Computed values

When a Si atom (in ClH2Si; bonded to 2 H and Cl, and to O of the surface) of reacted SiH2Cl2 (split into ClH2Si (on O) and Cl (on Mo)) on (110) surface of molybdenum with a 2×1 superstructure of oxygen in threefold hollows at half-monolayer coverage (adsorbate coverage of 0.89 per nm²) is calculated with r²SCAN+rVV10 (remark: other products may be lower), the bond distance R(Si–H) is 1.47 Å, the bond distance R(Si–Cl) is 2.05 Å, the Si–O bond length to the surface is 1.66 Å and the z coordinate relative to the highest non-hydrogen atom of the slab without adsorbate is 1.9 Å.
When a Si atom (in SiH; bonded to H, and to 3 Ru of the surface) of the adsorbed product of the step SiH3(NiPr2) → SiH3* + NiPr2* on bare Ru(0001) (coverage 0.99 per nm²) is calculated with r²SCAN+rVV10 (remark: the product may have lower forms), the bond distance R(Si–H) is 1.49 Å, the shortest Si–Ru bond length to the surface is 2.31 Å, the d_max(Si–Ru_surf) is 2.40 Å and the z coordinate relative to the highest non-hydrogen atom of the slab without adsorbate is 1.8 Å.
We ran r²SCAN+rVV10 on a surface Si atom (bonded to H and 2 Si, and to O of the adsorbate; 1.6 Å below the adsorbate-free surface's top heavy atom) beside reacted H2O2 (split into H2O (with no bond to the surface) and O (on Si)) on NH2- and H-passivated Si(100)-2×1 (one of each per dimer, NH2 lining one side of the row and H the other) (adsorbate coverage of 0.85 per nm²) (remark: other products may be lower) and found that its bond distance R(Si–H) is 1.50 Å, its internuclear distance of the silicon-silicon bond is 2.35 Å and its length of the Si-O bond to the adsorbed species is 1.66 Å.